First-principles data

LC-ωPBE-D3(BJ)/SMD//B3LYP-D4 run on F⁻-induced rupture of the Si–Si bond in the model SiGe cluster Si(OH)3-Si(SiH3)2GeH3 in water, 3 additional explicit H₂O, etchant at 1 mol L⁻¹, associative reaction path (remark: this method missed its lab check) finished: overall free-energy barrier ΔG‡ (25 °C, largest climb from the reactants or any earlier minimum) = 52.2 kJ/mol, per-bond log10 TST rate (rate in s⁻¹) for 1 M etchant at T = 25 °C = 3.7
DD-r2SCAN + one-dimensional multiphonon theory with HSE06 coupling run on 4H-SiC [P63mc], C on Si's site next to Cl on C's site, on the hexagonal site of C and the quasi-cubic site of Si, net spin 0 μB at charge +1 and 1 μB at charge 0 (remark: from an extrapolated curve; near or past the s-wave limit, so it only shows fast capture; such values missed their lab check badly, and real capture can be far faster) finished: direct multiphonon-emission cross section for conduction-band electron capture at 300 K, q = +1 = 3.9e-13 cm²
r2SCAN+rVV10 run on single W adatom on the Cu_0.75Au_0.25 top layer of Cu(111) (remark: this method missed its lab check on metal adatoms; the added element's arrangement is assumed) finished: E_b of the adatom relative to the free atom (negative = bound) = -3.164 eV
harmonic transition-state theory on rev-vdW-DF2 run on N2H4* → 2 NH2* on N(CH3)2-precovered Mo(110) (4.5 N(CH3)2/nm²), surface cell area 1.12 nm² (remark: this method missed its lab check on clean surfaces' barriers; the layer rearranges into a higher form than its reference, and a lower one may exist; the barrier may be too high, as the path starts above the reactants' lowest state) finished: base-10 logarithm of the forward reaction rate constant in s⁻¹ at 200 °C = 4.3, base-10 logarithm of the forward reaction rate constant in s⁻¹ at 300 °C = 5.7, base-10 logarithm of the forward reaction rate constant in s⁻¹ at 400 °C = 6.7, 300 °C reverse rate constant per site at unit coverages, log10(k/s⁻¹) = -19.5